Q: What does PBEsol ΔSCF on r2SCAN+rVV10 geometries give for a C atom (bonded to 3 H and N; one of 2 alike) of intact adsorbed SiMe3(NMe2) on bare (1̄11) surface of monoclinic ZrO₂ (adsorption density 0.75 nm⁻²) (remark: its lab check passed, but had no case like this)?
A: The C 1s BE (vs. E_vac of the adsorbate-free surface, one-point calibration to experiment) is 290.64 eV.

Q: What does r2SCAN ΔSCF on r2SCAN+rVV10 geometries give for a C atom (in CH3; bonded to 3 H, and to Si of the surface; one of 3 alike) of reacted InMe3 (split into In (on N) and 3 × CH3 (on Si)) on bare (0001) face of beta-Si₃N₄ (adsorption density 0.67 nm⁻²) (remark: its lab check passed, but had no case like this; the surface is metastable, as it has a lower form; other products may be lower)?
A: The C 1s BE (vs. E_vac of the adsorbate-free surface, one-point calibration to experiment) is 289.50 eV.